Calculated properties

| Compound | Symmetry | System | Functional | Remark | Result |
|---|---|---|---|---|---|
| polar orthorhombic hafnium(IV) oxide | #29 | complex of a substitutional Ta impurity at the Hf site and a substitutional Zr impurity at the Hf site, charge -1, spin 1, about C1 symmetry, nucleus: Hf with 7 O at 2.05 to 2.22 Å, 3.46 Å from the atom with the most spin | DD-PBE0 on HSE06 geometries | hardly checked against measurements for such a metal; the electron may be partly the host's own; the isotropic part lacks core polarization | ¹⁷⁷Hf Fermi contact hyperfine interaction 9.59 MHz; ¹⁷⁷Hf anisotropic hyperfine parameter b (A∥ = a + 2b) -0.30 MHz |
| Co diffusion along the coincidence interface of Cu(111) with N-terminated wurtzite AlN(000-1) | - | 13:9 lattice match, 13.9° rotation, strains of -2.2% and -2.2% in AlN | DFT (PBEsol) | the same calculation in r2SCAN missed its lab check; an idealized interface; the cell's two interfaces act on each other across the thin layer | Em of the substitutional Co–Cu vacancy pair along [-101] 1.32 eV; Em of the substitutional Co–Cu vacancy pair along [1-21] 1.32 eV |
| ordered Hf0.5Zr0.5O2 | #7 | N in an interstitial position, net spin moment: 1 μB for charge +4, 0 μB for charge +3, metastable defect configuration for charge +3 | hybrid DFT (HSE06) | one charge is never the lowest (negative U); an unsure charge correction; such energies were too low in their lab check | vertical emission energy for radiative electron capture at charge state +4 3.04 eV |
| freestanding (211)-oriented antipolar Pbca ZrO2 thin film with a thickness of 5 cation layers | - | indexed with a = 10.1 Å, b = 5.3 Å, c = 5.1 Å, clean slab biaxially strained by +3% | one-shot HSE06 on r²SCAN+rVV10 orbitals and geometries | not checked against measurements; it may have no barrier to the lower form; only metastable | surface energy (mean of both faces, relative to the equally strained crystal) 1.17 J/m²; energy relative to the unstrained bulk monoclinic (P21/c) phase 481.0 meV per cation |
| H3PO4-assisted hydrolysis of the Ge–Ge bond in the germanium cluster model GeH2(OH)-GeH3 in aqueous solution | - | adduct-free direct pathway, 1 M etchant, 3 added explicit waters | ωB97M-V/C-PCM//B3LYP-D4 | this method missed its lab check; the change with temperature is unreliable; ωB97M-V's barriers for Ge and SiGe are far above those from measured etch rates | log10 k (Eyring, per bond, k in s⁻¹, 80 °C, 1 M etchant) -13.0; log10 k (Eyring, per bond, k in s⁻¹, 160 °C, 1 M etchant) -10.1 |
| gaseous Cu(tfac)2 | - | from the crystal with space group P-1, 1 formula unit per primitive cell | rev-vdW-DF2 | - | minimum harmonic wave number 9 1/cm |
| (0001) surface of β-Si3N4 bearing 6.0 F and 6.0 NH per nm² | - | one impact of a neutral 25 eV Ar atom, θi = 0°, b = 0.15 Å from H at +0.7 Å and 0.52 Å from N at −0.2 Å relative to the top, T_slab = 0 K, at max force on the projectile | RPBE on r²SCAN geometries | not checked against measurements; one trajectory, not a mean | E_pot − E_pot(slab at rest, projectile at ∞) 12.14 eV |
| OsAl | #221 | freestanding (111) thin film (t = 1.12 nm), 13 atomic layers, Al-terminated on both sides, T = 300 K, transport along [1-21] | PBEsol on rescaled r²SCAN geometries | not checked against measurements | ballistic conductance per unit width 11.3 G₀/nm; specific ballistic conductance Gb/A 0.782 ×10¹⁵ S/m²; ratio of ballistic conductance per cross-sectional area to that of the bulk 0.567; σ/σ_bulk in the constant relaxation time approximation with τ = τ_bulk 0.290 |
| diffusion of the pair of substitutional Mg and a vacancy on Si sites along the Σ11 (113)[1-10] symmetric tilt grain boundary in fluorite NiSi2 | - | - | DFT (r2SCAN) | not checked against measurements | defect segregation energy with respect to bulk NiSi2 (negative = bound) -1.13 eV |
| α-quartz germanium(IV) oxide | #152 | substitutional N impurity at the O site, spin magnetic moments of 2 and 1 μB in charge states +1 and 0, respectively | HSE06 + one-dimensional multiphonon theory | the same atoms are lower as another defect; from an extrapolated curve; other routes probably dominate; depends on where the coupling is taken; such values missed their lab check badly, and real capture can be far faster | direct MPE electron capture cross section at 300 K (initial charge +1) 4.1e-22 cm²; direct MPE electron capture cross section at 150 K (initial charge +1) 3.6e-24 cm²; direct MPE electron capture cross section at 450 K (initial charge +1) 2.1e-20 cm²; nonradiative electron capture coefficient at 300 K, direct multiphonon emission, for a center initially in charge state +1 7.5e-15 cm³/s; thermal activation energy of σn near 300 K, electron capture at q = +1 0.23 eV |
| amorphous In-Zn mixed oxide with a molar In-to-Zn ratio of 1:2 | - | Zn atom (bonded to 4 O; 3.05 Å from the defect) at an O vacancy holding one H (charge -1; as H on metal; the missing O was bonded to 2 In and 2 Zn; nearest metals In at 1.9 Å, Zn at 2.1 Å, Zn at 2.1 Å, In at 2.2 Å and Zn at 3.5 Å) | DFT (r2SCAN) | not checked against measurements; a learned potential made the glass; it may ionize in a larger cell; metals trap two of the electrons, and in HSE06 such forms are almost never as stable as charge +1; without the cell's charged background, about 0.2 eV higher per unit of positive charge; with the core hole its sign may differ | initial-state Zn 1s binding energy relative to the average for zinc in the defect-free film -0.42 eV; initial-state ΔBE(Zn 1s) vs. the same atom without the defect -0.01 eV |
| MgO | Fm-3m | N on O's site next to a vacancy of Mg, charge +1, spin 1, about Cs symmetry, nucleus: O with 1 N at 1.30 Å and 4 Mg at 2.16 to 2.45 Å, 1.3 Å from the atom with the most spin | r²SCAN on HSE06 geometries | in a test radical the isotropic part was over 25% off the all-electron value | ¹⁷O hyperfine coupling (Axx + Ayy + Azz)/3 -26.6 MHz; A_dip(¹⁷O) (A∥ = A_iso + 2A_dip) 15.9 MHz |
| Q³ α-cristobalite SiO2(101) surface (4.9 SiOH nm⁻²) | - | band of the Si-O stretch of OH bonded to Hf and Si (one mode per cell) at the reacting site after the step Ta-O-H* + HfCl4 → Ta-O-HfCl3* + HCl (earlier: TaCl5 binds at O-H and loses Cl as HCl, then H2O replaces the grafted group's Cl with OH, releasing HCl (four times)), cell area 1.6 nm² | DFT (PBEsol) | not checked against measurements; the product may have lower forms; rough, from few k-points | in-plane IR intensity per cell (x + y) 0.6 km/mol |
| amorphous In-Ga mixed oxide with a molar In-to-Ga ratio of 2:1 | - | O atom (bonded to 1 In and 2 Ga; 1.92 Å from the defect) at an O vacancy (charge +2; the missing O was bonded to 2 In and 1 Ga; nearest metals Ga at 2.0 Å, In at 2.3 Å, In at 2.6 Å, Ga at 2.9 Å and Ga at 3.7 Å) | HSE06 on r²SCAN geometries | such values missed their lab check; a learned potential made the glass | ¹⁷O NMR quadrupolar coupling parameter C_Q 6.07 MHz |
| RuAl(110)-supported Sn_3 cluster (bare support) | - | minimum-energy configuration found, non-reacted with the surface | RPBE | the same calculation in r2SCAN+rVV10 missed its lab check | Eb = [n E_adatom/slab − E_cluster/slab − (n − 1) E_slab]/n -0.08 eV; binding energy of one atom to the rest of the adsorbed cluster, relative to an isolated adatom (positive if bound) -0.13 eV; Eb/n relative to isolated gas-phase atoms (positive = bound) 3.73 eV |
| amorphous In-Ga mixed oxide with a molar In-to-Ga ratio of 1:5 | - | O atom (bonded to 1 In and 2 Ga; 2.94 Å from the defect) at interstitial H (charge -1; as a hydroxyl; nearest metals Ga at 2.3 Å, Ga at 2.8 Å, Ga at 2.8 Å, Ga at 2.8 Å and Ga at 3.2 Å) | HSE06 on r²SCAN geometries | such values missed their lab check; a learned potential made the glass; the structure isn't a minimum in HSE06; metals trap two of the electrons, and in HSE06 such forms are almost never as stable as charge +1 | ¹⁷O NMR quadrupolar coupling parameter C_Q 6.34 MHz |
| magnesium- and tungsten-codoped wurtzite GaN, with 25% and 8.33% of cation sites occupied, respectively | - | 0 GPa, one Ga32Mg12W4N48 quasirandom supercell, spatially uniform +P to −P switching through P6_3/mmc | HSE06 on r²SCAN+rVV10 geometries | - | calculated energy band gap (at the transition state) 0.93 eV |
| Mo((CH3)3CN)2(N(CH3)2)2 adsorbed on Si-terminated tetragonal MoSi2(112) precovered with 4.8 Cl per nm² | - | surface cell area 1.65 nm² | RPBE//rev-vdW-DF2 | the same calculation in rev-vdW-DF2 missed its lab check on clean surfaces; the surface itself rearranges; the layer rearranges into a higher form than its reference, and a lower one may exist; it binds differently on the clean surface | shift in adsorption energy vs. the clean surface (positive if weaker) 2.68 eV |
| α-Al2O3 | R-3c | C on O's site next to Ga on Al's site, charge +3, spin 1/2, about C1 symmetry, nucleus: O with 1 C at 1.40 Å and 3 Al at 1.90 to 2.21 Å, 1.4 Å from the atom with the most spin | hybrid DFT (HSE06) | - | integrated p spin density inside the atomic PAW sphere 0.057 electrons |
| clean W(110) surface | - | band of the symmetric Si-C stretch of CH3 bonded to Si and W (one mode per cell) at the reacting site after the step SiMe3(NMe2) → SiMe3* + NMe2*, cell area 1.1 nm² | r²SCAN+rVV10 | such values missed their lab check in r2SCAN+rVV10; the product may have lower forms | harmonic wavenumber 594 1/cm; harmonic frequency with H replaced by D 556 1/cm |
| rearranged form of bare C54-TiSi2(001), after adsorbing 5.1 N per nm² | - | reaction N(g) → N(surface), 1.57 nm² cell | r²SCAN+rVV10 | not checked against measurements; a rebuilt layer, which a real surface needn't reach | cumulative average reaction energy up to this coverage, starting from zero -6.49 eV |
| amorphous In-Ga-Zn oxide (In:Ga:Zn = 1:2:1) | - | In atom (neighbours O at 2.12, 2.12, 2.15 and 2.23 Å; H at 2.29 Å; nearest metal Ga at 3.10 Å; 2.07 Å from the defect) with the most spin in its sphere at an O vacancy holding one H (charge 0; as H on metal; the missing O was bonded to 2 In and 1 Ga; nearest metals Ga at 2.0 Å, In at 2.1 Å, In at 2.2 Å, In at 3.2 Å and Zn at 3.3 Å) | LAK on r²SCAN geometries | not checked against measurements; a learned potential made the glass; it may ionize in a larger cell; the isotropic part lacks core polarization; this form is never the stable one in HSE06 | isotropic hyperfine parameter a for In-115 3704 MHz; smallest-magnitude principal value of the ¹¹⁵In hyperfine tensor 3642 MHz; middle eigenvalue of the In-115 hyperfine matrix (ordered by magnitude) 3648 MHz; largest-magnitude principal value of the ¹¹⁵In hyperfine tensor 3821 MHz |
| platinum at the [1-10] tilt Σ11 (113) symmetric coincidence-site-lattice grain boundary in FCC Cu | - | solute at the Cu site with the most free volume, 1 atom per 0.85 nm² | DFT (r2SCAN) | this method missed its lab check | segregation energy from substitutional solution in bulk copper (negative when the solute is bound) -0.14 eV |
| H_i near the interface of Al0.25Ga0.75As grown pseudomorphically on GaAs(001) | - | 5.7 Å deep in GaAs (interface 1), coordination 1 As + 1 Ga in charge state +1, 1 Ga in charge state -1 | hybrid DFT (HSE06) | one site in one model; a metastable level; its depth differs with its charge; this method missed its lab check | ε(0/-1) − E_VBM, GaAs 0.36 eV; CTL (0/-1) depth below the GaAs CBM 0.88 eV; ε(0/-1) − E_VBM, Al0.25Ga0.75As 0.50 eV; CTL (0/-1) depth below the Al0.25Ga0.75As CBM 1.07 eV |
| cubic gallium monoarsenide | - | complex of a substitutional Si impurity at the As site and a substitutional Si impurity at the As site, charge -1, spin 1/2, about C2v symmetry, nucleus: As with 4 Ga at 2.45 to 2.46 Å, 8.05 Å from the atom with the most spin, mean of 2 alike | hybrid DFT (HSE06) | probably depends on the cell's size; the isotropic part lacks core polarization; in a test radical the isotropic part was over 25% off the all-electron value | Fermi contact hyperfine constant of ⁷⁵As 1.61 MHz; axial hyperfine interaction parameter b for ⁷⁵As (where A∥ = a + 2b) 8.29 MHz |
| a 5-atom Ni cluster on bare Si(100), with buckled dimers (p(2×2)) | - | lowest heaped or upright form | r²SCAN+rVV10 | an atom lies within the surface; the lowest form lies wholly beneath the top layer | min. d(Ni–Ni), intracluster 2.48 Å; minimum distance to surface Si atoms 2.25 Å; net spin magnetization of the cluster by Hirshfeld partitioning 0.0 Bohr magnetons; adhesion energy of the cluster to the support, without cluster relaxation energy (positive = attractive) 16.90 eV |
| the fourth transition state in the aqueous cleavage of the Si-N bond of Si(NH2)2(OH)-NHSiH3 (a cluster model of silicon nitride) by H3PO4 | - | 4 further explicit waters, etchant at 1 mol/L, associative path; at this point: H transfer | B3LYP-D4/C-PCM | - | Si-N bond distance (bond to the leaving group) 1.805 Å; imag. freq. (abs. value) 746 1/cm |
| monoclinic gallium sesquioxide | - | complex of a substitutional F impurity at the O site and the Ga vacancy, mean bond lengths 1.84 Å to the 4 O neighbours of the Ga site and 1.91 Å to the 3 Ga neighbours of the O site, net magnetization 1 μB at charge -1 and 0 μB at charge -2, metastable configuration of charge -1 | DD-r²SCAN | - | generalized coordinate change ΔQ, charge states -1/-2 2.55 amu^½ Å; maximum displacement of any atom between the q = -1 and q = -2 geometries 0.15 Å |
| reaction Al(EtCp)(CH3)2* → Al(CH3)2* + (EtCp)* on Al-terminated NiAl(100) | - | - | harmonic transition-state theory on rev-vdW-DF2 | this method missed its lab check on barriers; an adsorbate's ring lies on the surface, and has nearly left its metal; no saddle, as the path falls straight to the products | log10 of the forward rate coefficient in s⁻¹ at 200 °C 12.2; log10 of the forward rate coefficient in s⁻¹ at 300 °C 12.5; log10 of the forward rate coefficient in s⁻¹ at 400 °C 12.8 |
| the first transition state in the aqueous cleavage of the Si-N bond of Si(OH)3-NH2 (a cluster model of silicon nitride) by F⁻ | - | 6 further explicit waters, etchant at 1 mol/L, associative path; at this point: Si-F forms | B3LYP-D4/C-PCM | - | Si-N bond distance (bond to the leaving group) 1.895 Å; imag. freq. (abs. value) 187 1/cm; r(Si–F, forming) 2.327 Å; ∠(incoming group···central atom–leaving group) 168 deg |
| wurtzite Al0.67Sc0.33N(0001) capacitor with short-circuited Mo(110) electrodes | - | 8 cation planes thick, ordered alloy with zigzag chains of the rarer cation, bcc Mo strained to fit the film, abrupt single-domain model, with Nb in place of the metal of the electrode's first plane at its top interface, polarized away from the top interface, planes counted from the interface that the polarization points away from | r²SCAN+rVV10 | not checked against measurements | g(EF) for cation layer 1 0.051 per eV per cation; g(EF) for cation layer 2 0.0062 per eV per cation; g(EF) for cation layer 3 0.00087 per eV per cation; g(EF) for cation layer 4 0.00013 per eV per cation; g(EF) for cation layer 5 0.00029 per eV per cation; g(EF) for cation layer 6 0.0014 per eV per cation |
| interstitial Ni in amorphous SnO2 | - | Fermi level in the centre of the gap | r²SCAN+rVV10 on r²SCAN geometries | not checked against measurements; a learned potential made the glass; charge or spin leaves the guest in some cells | energetically favored charge state 2 e |